Calculated properties

r2SCAN+rVV10 gives monoclinic Nb6C5 [C2/m] an elongation of the crystal's equilibrium form of 1.03, a flatness of the crystal's equilibrium form of 1.007, a surface area fraction of the dominant form on the equilibrium crystal shape of 64 %, an average surface energy of the equilibrium crystal shape of 2.27 J/m2, a 5 nm particle formation energy of -0.472 eV atom⁻¹ and a sphericity of the Wulff shape of 0.82.

r2SCAN+rVV10 gives tetragonal CeScSb [I4/mmm, tetragonal] an elongation of the crystal's equilibrium form of 1, a flatness of the crystal's equilibrium form of 1.104, a surface area fraction of the dominant form on the equilibrium crystal shape of 41 %, an average surface energy of the equilibrium crystal shape of 1.09 J/m2, a 5 nm particle formation energy of -0.726 eV atom⁻¹ and a sphericity of the Wulff shape of 0.95.

r2SCAN predicts that orthorhombic Mn2Co [Imma, orthorhombic] has an elongation of the crystal's equilibrium form of 1.01, a flatness of the crystal's equilibrium form of 1.07, a surface area fraction of the dominant form on the equilibrium crystal shape of 36.5 %, an average surface energy of the equilibrium crystal shape of 2.08 J/m2, a 5 nm particle formation energy of 0.099 eV atom⁻¹ and a sphericity of the Wulff shape of 0.95.

r2SCAN gives TiSn2 [Fddd] an elongation of the crystal's equilibrium form of 1.05, a flatness of the crystal's equilibrium form of 1.18, a surface area fraction of the dominant form on the equilibrium crystal shape of 32.7 %, an average surface energy of the equilibrium crystal shape of 0.93 J/m2, a 5 nm particle formation energy of -0.041 eV atom⁻¹ and a sphericity of the Wulff shape of 0.93.